DFT results

In the lab, undoped MgSiO3 (enstatite, Pbca) shows a band gap of 8.8 eV (300 K, normal-incidence specular reflectance). At the HSE12 level, a substitutional Cr impurity at the Si site in HP-clinoenstatite MgSiO$_{3}$ (substituted fraction x = 1/8) shows a calculated largest gap near E$_{F}$ of 4.789 eV, a calculated gap between the highest occupied and lowest unoccupied levels of 4.789 eV, a total magnetization of the cell of 2 μ_B and a maximum local spin moment of 1.612 μ_B.
According to BEEF-vdW, La$_{6}$CoZn$_{2}$ (P-62m, no. 189) has a DOS near E$_{F}$ (about ±0.4 eV) of 1.315 states/eV per atom.
At the DFT-PBEsol level, the BaAg$_{3}$In(100) surface (I4mm, no. 107) (5.0 Å thin film) shows a vacuum work function of 3.4 eV.
At the BEEF-vdW level, a substitutional vanadium impurity at the Mo site (site 3 of 4) in TaMo$_{4}$Se$_{10}$ (P1, no. 1) (substituted fraction x = 1/8) (remark: doubtful: it includes the strain energy of another functional's geometry) shows a substitution energy E$_{sub}$ of 0.0 eV.